Calculated properties

With r2SCAN on r2SCAN+rVV10 geometries, we obtain for a Si atom (in Cl5Si2; bonded to 2 Cl and Si, and to O of the surface) of the adsorbed product of the step O-H* + Si2Cl6 → O-Si(SiCl3)Cl2* + HCl (SiCl3 = trichlorosilyl) on Si0.5Ge0.5(100), with OH on each dimer's Si and H on its Ge, on alternate sides of the row (coverage 0.82 per nm²) (remark: one random arrangement of the alloy; the product may have lower forms) a ground-state q_Bader(Si) of 2.29 e, a Bader charge on core-ionised Si, counting the hole's positive charge of 1.65 e and an adsorbate Bader electron gain in the core-hole state (overstates charge transfer) of 0.28.